{"compound": "a-HfO₂ with 6.7 F/nm²", "system": "reaction HfCl* + 3 F* → Hf vacancy + HfF3Cl(g) at a top Hf atom (originally bonded to 5 F and 1 O), 1.19 nm² cell", "method": "HSE06-D3(BJ)//r2SCAN+rVV10", "remark": "not checked against measurements; one patch of a glass that a learned potential made; the surface is metastable, as it has a lower form", "desorption energy of the volatile etch product [eV]": 4.05}
{"compound": "bare Cu2O(111)", "system": "reaction Cu(acnac)* + H* (on O) → Cu vacancy holding 1 H + Cu(acnac)(g) (acnac = 4-iminopent-2-en-2-olate) at a top Cu atom (originally bonded to 1 O), 1.24 nm² cell", "method": "r2SCAN+rVV10", "remark": "not checked against measurements; its electronic state is in doubt", "desorption energy of the volatile etch product [eV]": 3.15}
{"compound": "HfF₄(100)", "system": "reaction HfCl2* + 2 F* → Hf vacancy + HfF2Cl2(g) at a top Hf atom (originally bonded to 6 F), 1.52 nm² cell", "method": "ωB97M-V//r2SCAN+rVV10", "remark": "not checked against measurements; a state may be metastable", "desorption energy of the volatile etch product [eV]": 3.52}
{"compound": "a-Al₂O₃ with 7.2 F/nm²", "system": "reaction Al(CH3)* + 2 F* → Al vacancy + AlF2(CH3)(g) at a top Al atom (originally bonded to 2 O and 2 F), 1.11 nm² cell", "method": "HSE06-D3(BJ)//r2SCAN+rVV10", "remark": "not checked against measurements; one patch of a glass that a learned potential made; the surface is metastable, as it has a lower form", "desorption energy of the volatile etch product [eV]": 3.10}
{"compound": "YF₃(010)", "system": "reaction Y(C2H5)* + 2 F* → Y vacancy + YF2(C2H5)(g) at a top Y atom (originally bonded to 8 F), 1.66 nm² cell", "method": "RPBE//r2SCAN+rVV10", "remark": "not checked against measurements", "desorption energy of the volatile etch product [eV]": 3.04}
{"compound": "CdF₂(111)", "system": "reaction Cd* + 2 F* → Cd vacancy + CdF2(g) at a top Cd atom (originally bonded to 7 F), 1.50 nm² cell", "method": "ωB97M-V//r2SCAN+rVV10", "remark": "not checked against measurements", "desorption energy of the volatile etch product [eV]": 4.73}
{"compound": "amorphous AlF₃", "system": "reaction AlI2* + F* → Al vacancy + AlFI2(g) at a top Al atom (originally bonded to 5 F), 1.39 nm² cell", "method": "rev-vdW-DF2//r2SCAN+rVV10", "remark": "not checked against measurements; one site of one small amorphous model", "desorption energy of the volatile etch product [eV]": 3.24}
{"compound": "clean In₂O₃(111), bixbyite (D5_3) structure", "system": "reaction InCl3(TMEDA)* + 3 H* (on O) → In vacancy holding 3 H + InCl3(TMEDA)(g) (TMEDA = tetramethylethylenediamine) at a top In atom (originally bonded to 5 O), 1.78 nm² cell", "method": "HSE06-D3(BJ)//r2SCAN+rVV10", "remark": "not checked against measurements; a state may be metastable; the last uptake includes an O atom's return to its site", "desorption energy of the volatile etch product [eV]": 3.12}
{"compound": "CoCl₂(101̄4)", "system": "reaction Co(CO)* + 2 Cl* → Co vacancy + CoCl2(CO)(g) at a top Co atom (originally bonded to 5 Cl), 1.49 nm² cell", "method": "RPBE//r2SCAN+rVV10", "remark": "not checked against measurements; another spin state is close in energy", "desorption energy of the volatile etch product [eV]": 0.35}
{"compound": "bare β-Ga2O3(010)", "system": "reaction Ga(Me2amd)3* + 3 H* (on O) → Ga vacancy holding 3 H + Ga(Me2amd)3(g) (Me2amd = N,N'-dimethylacetamidinate) at a top Ga atom (originally bonded to 3 O), 1.37 nm² cell", "method": "r2SCAN+rVV10", "remark": "not checked against measurements; a state may be metastable; crowded by its periodic images; the surface is metastable, as it has a lower form", "desorption energy of the volatile etch product [eV]": 5.07}
{"compound": "amorphous AlOF", "system": "reaction Al(PMe3)* + 3 F* → Al vacancy + AlF3(PMe3)(g) at a top Al atom (originally bonded to 4 F and 2 O), in a rebuilt form of the surface, 1.39 nm² cell", "method": "ωB97M-V//r2SCAN+rVV10", "remark": "not checked against measurements; a state may be metastable; one site of one small amorphous model", "desorption energy of the volatile etch product [eV]": 4.80}
{"compound": "LaF₃(0001)", "system": "reaction La(CO)* + 3 F* → La vacancy + LaF3(CO)(g) at a top La atom (originally bonded to 9 F), 1.33 nm² cell", "method": "r2SCAN+rVV10", "remark": "not checked against measurements", "desorption energy of the volatile etch product [eV]": 6.36}